Calculated properties

formula  symmetry  theory  remark  energy of mixing from BiB3O6 and BiAl3O6 in the C2 structure [meV/atom]
Al₂BiBO₆  C2  PBEsol  doubtful: the cell and its end members may not have kept one structure  12.55